{"formula": "Hf5Si3", "sg": "No. 193", "xc": "PBEsol", "bulk modulus [GPa]": 149}
{"formula": "Y2Pd3Sn5", "sg": "No. 36", "xc": "r2SCAN", "bulk modulus [GPa]": 91}